At the rev-vdW-DF2 level, Mo(CO)4 adsorbed on tetragonal MoSi2(110) with mixed Mo/Si termination (remark: a ligand is bound by another atom than usual) shows a largest Mo-O bond length inside the adsorbate of 2.54 Å and a largest C-O bond length inside the adsorbate of 1.21 Å.